Computed values

According to r2SCAN, Cu5Au2Zn2 (C2) has an electronic density of states at the Fermi level N(E<sub>F</sub>) of 0.26 per eV per atom.
According to r2SCAN, BaAgAu<sub>4</sub> (F-43m, No. 216) has an electronic density of states at the Fermi level N(E<sub>F</sub>) of 0.47 per eV per atom.
According to r2SCAN, Ca<sub>2</sub>Ni<sub>4</sub>Ge<sub>3</sub>P (P4mm, No. 99) has an electronic density of states at the Fermi level N(E<sub>F</sub>) of 0.57 per eV per atom.
According to r2SCAN, Y<sub>2</sub>Fe<sub>2</sub>Ga<sub>2</sub>C (C2/m, No. 12) has an electronic density of states at the Fermi level N(E<sub>F</sub>) of 0.56 per eV per atom.
At the r2SCAN level, CaZn<sub>4</sub>Ga<sub>3</sub> (P4/mmm, No. 123) shows an electronic density of states at the Fermi level N(E<sub>F</sub>) of 0.28 per eV per atom.
According to r2SCAN, CaPdPtSi2 (I-4m2) has an electronic density of states at the Fermi level N(E<sub>F</sub>) of 0.49 per eV per atom.
According to r2SCAN, Ni3Sn-type La<sub>3</sub>Al (P6<sub>3</sub>/mmc, No. 194) has an electronic density of states at the Fermi level N(E<sub>F</sub>) of 1.15 per eV per atom.
According to r2SCAN, Y<sub>6</sub>Mg<sub>5</sub>Sn (Cmmm, No. 65) has an electronic density of states at the Fermi level N(E<sub>F</sub>) of 0.88 per eV per atom.
According to r2SCAN, MgHf<sub>2</sub>Zr<sub>2</sub> (Cmcm, No. 63) has an electronic density of states at the Fermi level N(E<sub>F</sub>) of 0.67 per eV per atom.
According to r2SCAN, MgScSe<sub>2</sub> (P-3m1, No. 164) has an electronic density of states at the Fermi level N(E<sub>F</sub>) of 0.35 per eV per atom.
At the r2SCAN level, HoTl<sub>3</sub> (Pm-3m, No. 221) shows an electronic density of states at the Fermi level N(E<sub>F</sub>) of 0.47 per eV per atom.
According to r2SCAN, PrRhGe<sub>3</sub> (I4mm, No. 107) has an electronic density of states at the Fermi level N(E<sub>F</sub>) of 0.29 per eV per atom.
At the r2SCAN+U level, Ni<sub>3</sub>Co<sub>3</sub>Te<sub>2</sub>O<sub>16</sub> (Cm, No. 8) shows an electronic density of states at the Fermi level N(E<sub>F</sub>) of 0.22 per eV per atom.
According to r2SCAN, Sc8Ag2Sn (C2/m) has an electronic density of states at the Fermi level N(E<sub>F</sub>) of 0.62 per eV per atom.
According to r2SCAN, SrNiIrSn<sub>2</sub> (I-4m2, No. 119) has an electronic density of states at the Fermi level N(E<sub>F</sub>) of 0.55 per eV per atom.
According to r2SCAN, MoNi<sub>2</sub>Pt (Pnma, No. 62) has an electronic density of states at the Fermi level N(E<sub>F</sub>) of 0.76 per eV per atom.
At the r2SCAN level, Sr<sub>2</sub>In<sub>3</sub>Sn<sub>2</sub> (C2/m, No. 12) shows an electronic density of states at the Fermi level N(E<sub>F</sub>) of 0.28 per eV per atom.
According to r2SCAN+rVV10, Ni<sub>2</sub>VTe<sub>3</sub> (P2<sub>1</sub>/m, No. 11) has an electronic density of states at the Fermi level N(E<sub>F</sub>) of 0.41 per eV per atom.
At the r2SCAN level, LaNi4Pt (Cmmm) shows an electronic density of states at the Fermi level N(E<sub>F</sub>) of 0.68 per eV per atom.
According to r2SCAN, 6H-perovskite Ba<sub>3</sub>YbRu<sub>2</sub>O<sub>9</sub> has an electronic density of states at the Fermi level N(E<sub>F</sub>) of 0.11 per eV per atom.
According to r2SCAN, BaIrGa<sub>3</sub> (Pm-3m, No. 221) has an electronic density of states at the Fermi level N(E<sub>F</sub>) of 0.27 per eV per atom.
According to r2SCAN, Y<sub>5</sub>Ta<sub>2</sub>O<sub>12</sub> (C2/m, No. 12) has an electronic density of states at the Fermi level N(E<sub>F</sub>) of 0.063 per eV per atom.
According to r2SCAN, Au<sub>5</sub>Zn<sub>2</sub>Al<sub>3</sub> (P-1, No. 2) has an electronic density of states at the Fermi level N(E<sub>F</sub>) of 0.27 per eV per atom.
According to r2SCAN, La<sub>8</sub>NiCu<sub>2</sub> (C2/m, No. 12) has an electronic density of states at the Fermi level N(E<sub>F</sub>) of 0.87 per eV per atom.
According to r2SCAN, Pt<sub>3</sub>GaB (R32, No. 155) has an electronic density of states at the Fermi level N(E<sub>F</sub>) of 0.23 per eV per atom.
According to r2SCAN, CoInTaS3 (P21/m) has an electronic density of states at the Fermi level N(E<sub>F</sub>) of 0.20 per eV per atom.
At the r2SCAN level, Y<sub>2</sub>Ni<sub>12</sub>As<sub>7</sub> (P-6, No. 174) shows an electronic density of states at the Fermi level N(E<sub>F</sub>) of 0.51 per eV per atom.
At the r2SCAN level, CoRh<sub>14</sub>Pt (Amm2, No. 38) shows an electronic density of states at the Fermi level N(E<sub>F</sub>) of 1.32 per eV per atom.
At the r2SCAN level, ScVSn (P4/nmm, No. 129) shows an electronic density of states at the Fermi level N(E<sub>F</sub>) of 0.84 per eV per atom.
According to r2SCAN+rVV10, BaAg<sub>5</sub>Se<sub>4</sub> (Immm, No. 71) has an electronic density of states at the Fermi level N(E<sub>F</sub>) of 0.40 per eV per atom.
According to r2SCAN, Zr<sub>3</sub>Fe<sub>8</sub>Ge (R3m, No. 160) has an electronic density of states at the Fermi level N(E<sub>F</sub>) of 0.38 per eV per atom.
According to r2SCAN, Sc2PuS4 (Cmcm) has an electronic density of states at the Fermi level N(E<sub>F</sub>) of 0.43 per eV per atom.